DFT results

zinc selenide (ZnSe) [Pmmn], (100) surface plane, 8.0 Å thick film | SCAN+rVV10 | ionization potential: 6.13 eV [experiment: ZnSe (phase not stated): ionisation energy 6.82 eV (photothreshold)]
PtSn3S4Se4 [P3m1], substitutional Al impurity at the Sn site (Al_{Sn}) (site 1 of 3), on 1 of 9 sublattice sites | hybrid DFT (HSE06) | calculated gap between filled and empty levels: 0.000 eV
MgCd2ZnO4 (magnesium cadmium zinc oxide) [C2/m], (010) surface plane, 4.7 Å thick film | r2SCAN+rVV10 | calculated band gap: 0.00 eV
Hf5Si4 (hafnium silicide) [P-31m], neutral O interstitial (O_{i}), supercell of 54 atoms | DFT (r2SCAN) | density of states within about 0.4 eV of the Fermi level: 0.408 states/eV per atom
RhNi4 [I4/mmm] | DFT (r2SCAN) (remark: doubtful) | formation energy: 0.03 eV/atom
AgCuF3 (silver copper fluoride) [Pnma], (100) surface plane, 11.1 Å thick film | DFT (PBEsol) (remark: doubtful: the cells may differ in a second way, such as a distortion that only some of them made, so their differences needn't come from the stated change) | shortest distance between two atoms: 1.840 Å
Ti4MoN4 (titanium molybdenum nitride) [I4/m], (100) surface plane, 9.9 Å thick film | HISS | work function: 2.77 eV
MoKCs2BrCl5 [I4mm] | revTPSS | largest spin moment on one atom: 0.810 μB
AlGa4InP4Sb2 [Cm] | DFT (r2SCAN) | volume: 23.9 Å³/atom
MoWSTe3 [Cm], substitutional Sb impurity at the Te site (Sb_{Te}) (site 1 of 3), on 1 of 12 sublattice sites | GAM (remark: doubtful: it includes the strain energy of another functional's geometry) | substitution energy: 1.04 eV
Pd12AuIn3 intermetallic [P4/mmm], neutral Pd monovacancy (V_{Pd}) (site 5 of 5), supercell of 32 atoms | DFT (r2SCAN) | mean outward shift of the defect site's first shell of neighbours: -0.035 Å | largest shift of a host atom: 0.062 Å
ScAgGe [P-62m], (10-10) surface, 19.7 Å film | DFT (LDA) | density of states within about 0.2 eV of the Fermi level: 0.352 states/eV per atom
SbGaO2S [P4mm] | DFT (PBEsol) | bulk modulus: 107 GPa
SrCuBi intermetallic [P6_3/mmc], (11-20) surface plane, 9.2 Å thick film | HSE12 | ionization potential: 4.03 eV
CsK2OsO4 (cesium potassium osmium oxide) [I-4m2], (100) surface plane, 16.0 Å thick film | DFT (PBEsol) | surface energy: 0.39 J/m2
TiAlN2 [R-3m], (11-20) surface, 7.2 Å film | DFT (r2SCAN) | density of states within about 0.2 eV of the Fermi level: 0.379 states/eV per atom
IrPd2Ge4 (iridium palladium germanide) [P-1] | DFT (r2SCAN) | calculated band gap: 0.00 eV
TaAu4 intermetallic [I4/mmm] | r2SCAN+D3(BJ)-ATM | volume: 17.3 Å³/atom
Cd6S2Se3Te [Pm], neutral Cd self-interstitial (Cd_{i}), supercell of 24 atoms | DFT (r2SCAN) | largest shift of a host atom: 0.202 Å
H-type lanthanum disilicate, substitutional Y impurity at the La site (Y_{La}) (site 1 of 4), on 1 of 8 sublattice sites | PBEsol0 | calculated widest gap near the Fermi level: 7.330 eV | calculated gap between filled and empty levels: 7.330 eV
Pd4RbK7S4Se4 [P1] | MACE-MPA-0+D3(BJ) (machine-learned potential) | shear modulus (Hill average): 16.01 GPa | Young's modulus (Hill average): 41.27 GPa | highest zone-centre vibration of the computed cell: 317.6 cm⁻¹ | energy of mixing from Rb2PdSSe and K2PdSSe in the Cm structure: 2.009 meV/atom | Poisson's ratio (Hill average): 0.289 | longitudinal speed of sound in a polycrystal: 3.643 km/s
BaAg2Al intermetallic [R-3m], (10-10) surface plane, 7.9 Å thick film | hybrid DFT (HSE06) (remark: doubtful: it includes the strain energy of another functional's geometry) | surface energy: 0.82 J/m2
Sc2AlSi2 [P4/mbm], neutral Si vacancy, 30-atom cell, from the pure elements | mBEEF (remark: doubtful: it includes the strain energy of another functional's geometry) | formation energy: 1.89 eV
YbCu2 intermetallic [P6_3/mmc], neutral Yb monovacancy (V_{Yb}), Yb-rich environment, 36 atoms per supercell | hybrid DFT (HSE06) (remark: doubtful: it includes the strain energy of another functional's geometry) | formation energy: 0.08 eV
NiUSrBaO6 [F-43m] | TM | largest spin moment on one atom: 1.553 μB
Au12CuIn3 intermetallic [P4/mmm], neutral antisite Cu on the In sublattice (Cu_{In}) (site 1 of 2), 32-site supercell, all Δμ = 0 relative to the elemental phases | hybrid DFT (HSE06) (remark: doubtful: it includes the strain energy of another functional's geometry) | formation energy: 0.39 eV
MgZnSSe [Cm], Li substituting for Zn (site 1 of 3), 1 in 9 | r2SCAN0 (remark: doubtful) | net spin moment of the cell: 1 μB
Mo2WSe3Te3, neutral antisite Te on the Se sublattice (Te_{Se}) (next to 3 Mo) in a sheet, 27-site supercell, all Δμ = 0 relative to the elemental phases | DFT (r2SCAN) | formation energy: 0.65 eV
Zn3Se2Te [C222], neutral Se vacancy (site 1 of 3), 24-atom cell, from the pure elements | DFT (PBEsol) | formation energy: 3.44 eV
fluorite calcium fluoride | B1WC | calculated widest gap near the Fermi level: 9.085 eV | calculated gap between filled and empty levels: 9.085 eV [experiment: band gap 12.0 eV (298 K)]
BiSbSeTe2 [R3m], sheet, 3 layers | PBEsol+D3(BJ) (remark: doubtful) | ionization potential: 5.59 eV
Cd5HgS4Se2 [P3m1], neutral S vacancy (site 4 of 4), 36-atom cell, from the pure elements | DFT (r2SCAN) | formation energy: 3.11 eV